Simulation summary

Q: What does VASP (PBEsol with hybrid band edges) give for sodium-doped SnS with a dopant concentration of 10^19.7 cm⁻³, grown at 500 °C and anion share 1?
A: The log10 of the holes per cm³ is 19.72, the acceptor level is 0.00140 eV, the log10 of the compensating charge per cm³ is 13.84 and the supersaturation is -0.197 eV.

Q: What does VASP (PBEsol) give for 4H-SiC:Al ([Al] = 10^20.7 cm⁻³, growth temperature 1700 °C, anion share 1)?
A: The log10 of the holes per cm³ is 20.70 and the supersaturation is 0.399 eV.

Q: What does HSE (25% exact exchange in Si, 33% in Ge) defect energies with mass action give for Si, doped with 10^20 cm⁻³ Ga, grown at 950 °C?
A: The log10 of the holes per cm³ is 20.00, the log10 of the compensating charge per cm³ is 14.56, the log10 of the solubility per cm³ is 19.61 and the supersaturation is 0.196 eV.

Q: What does our DFT code (r2SCAN) give for GaSe–25% GaS solid solution with 10^17.5 cm⁻³ Be doping, grown at 900 °C (anion share 1)?
A: The log10 of the holes per cm³ is 16.13, the log10 of the solubility per cm³ is 18.09 and the supersaturation is -0.186 eV.

Q: What does our DFT code (r2SCAN) give for (Ta, O)-codoped MoSe2 (10^20.7 and 10^16.3 cm⁻³, respectively) grown at 1100 °C with anion share 0 under a hydrogen partial pressure of 10^−4 bar and post-annealed at 675 °C?
A: The log10 of the holes per cm³ is 20.70, the log10 of the solubility per cm³ is 20.98 and the supersaturation is -0.195 eV.

Task: estimate the VASP (PBEsol with hybrid band edges) result for SiGe alloy (Ge content: 30%, Al concentration: 10^18.65/cm³, growth: 900 °C in 10^−1.5 bar hydrogen, post-growth anneal: 725 °C).
Answer: log10 of the holes per cm³ 18.65, log10 of the compensating charge per cm³ 12.13, log10 of the solubility per cm³ 19.48 and supersaturation -0.317 eV

Task: estimate the VASP (PBEsol with hybrid band edges) result for GaSb–10% GaAs solid solution with 10^20.6 cm⁻³ Zn doping, grown at 700 °C (anion share 0.8).
Answer: log10 of the holes per cm³ 20.52 and supersaturation 0.0947 eV

Task: estimate the VASP (PBEsol with hybrid band edges) result for InAs–47% GaAs solid solution with 10^17.9 cm⁻³ Zn doping, grown at 700 °C (anion share 0.58).
Answer: log10 of the holes per cm³ 17.84, acceptor level 0.0190 eV, log10 of the compensating charge per cm³ 14.81, log10 of the solubility per cm³ 20.11 and supersaturation -0.721 eV